Calculated properties

SnZr2S3Se3 in P3m1 by rVV10 => calculated band gap E_g 0.48 eV
PoO2 in Fm-3m by PET-MAD-S 1.6+D3(BJ) (machine-learned potential) (remark: without LO-TO splitting) => maximum zone-center phonon frequency (no LO-TO splitting) 462 cm⁻¹